r2SCAN-L predicts that ordered Mg2PdGa0.5Al0.5 (space group No. 187) (remark: doubtful: it includes the strain energy of another functional's geometry) has a ΔH_f of -0.46 eV per atom. PBEsol gives CsCdHgGaSe4 (space group No. 5) a ΔH_f of -0.60 eV per atom. PBEsol gives Au2CdGeTe4 (space group No. 121) a ΔH_f of -0.07 eV per atom. SevenNet-l3i5 (machine-learned potential) gives BaAuZn2Sn (space group No. 107) a ΔH_f of -0.47 eV per atom.